Simulation summary

Task: estimate the transition-state theory on optB88-vdW//r2SCAN+rVV10 result for the reaction Ru(cymene)(chd) → Ru(cymene)* + chd (Ru(cymene)(chd) = (1,3-cyclohexadiene)(p-cymene)ruthenium) on a-TiO₂ slab with 4.1 surface OH per nm² (surface cell area 1.46 nm², p = 10 Pa) (remark: r2SCAN+rVV10 missed its lab check on sticking probabilities; a higher saddle may lie on the way; a lower path may exist; a spin crossing wasn't calculated; one patch of a glass that a learned potential made; the saddle covers only part of the step; with estimated vibrations).
Answer: log10 of the net rate per site in s⁻¹, ignoring competing reactions (150 °C) -10.6, log10 of the net rate per site in s⁻¹, ignoring competing reactions (250 °C) -6.5, log10 of the net rate per site in s⁻¹, ignoring competing reactions (350 °C) -5.4 and log10 of the net rate per site in s⁻¹, ignoring competing reactions (450 °C) -4.7